First-principles data

* Hf3Bi2Sb (space group Cmcm): r²SCAN total magnetic moment per atom 0.00 μB/atom
* Lu2Cu2O5 (space group Pna21): HSE (remark: the magnetic order is undecided) total magnetic moment per atom 0.00 μB/atom
* Pb7GeO16 (space group Immm): r²SCAN total magnetic moment per atom 0.00 μB/atom
* CoNi6Al (space group P4/mmm): r²SCAN total magnetic moment per atom 0.66 μB/atom
* SnP2S6 (space group R3): r²SCAN+rVV10 total magnetic moment per atom 0.00 μB/atom
* Ca8Ti15SnO40 (space group Cm): r²SCANh total magnetic moment per atom 0.00 μB/atom
* La2Zr2O7 (space group Fd-3m): r²SCAN total magnetic moment per atom 0.00 μB/atom
* Au9Sn (space group C2/m): r²SCAN total magnetic moment per atom 0.00 μB/atom
* Li2PdSn (space group F-43m): r²SCAN total magnetic moment per atom 0.00 μB/atom
* Nb3Rh7 (space group C2/m): r²SCAN+rVV10 total magnetic moment per atom 0.00 μB/atom
* Ti3AlB4 (space group Pmmm): r²SCAN+rVV10 total magnetic moment per atom 0.00 μB/atom
* PbGeS2 (space group R3m): r²SCAN+rVV10 total magnetic moment per atom 0.00 μB/atom
* Sc2CdN (space group P63/mmc): r²SCAN total magnetic moment per atom 0.04 μB/atom
* Ni3GaSn2 (space group P6/mmm): r²SCAN total magnetic moment per atom 0.00 μB/atom
* TiMoRe2 (space group Fm-3m): r²SCAN+rVV10 total magnetic moment per atom 0.00 μB/atom
* Ac3UO7 (space group Cmcm): HSE total magnetic moment per atom 0.09 μB/atom
* GaAsSe3 (space group Cmc21): r²SCAN+rVV10 total magnetic moment per atom 0.00 μB/atom
* Nb2Te3 (space group C2/m): r²SCAN+rVV10 total magnetic moment per atom 0.00 μB/atom
* LuAgGe (space group P-62m): r²SCAN total magnetic moment per atom 0.00 μB/atom
* LiMnO2 (space group Pmmn): HSE total magnetic moment per atom 0.00 μB/atom
* MoNiSi (space group Pnma): r²SCAN total magnetic moment per atom 0.00 μB/atom
* kotulskite (PdTe) (space group P63/mmc): r²SCAN+rVV10 total magnetic moment per atom 0.00 μB/atom
* Au2TlSb2 (space group C2/m): r²SCAN+rVV10 total magnetic moment per atom 0.00 μB/atom
* Ba2Y2Zn8O13 (space group Cm): r²SCAN total magnetic moment per atom 0.00 μB/atom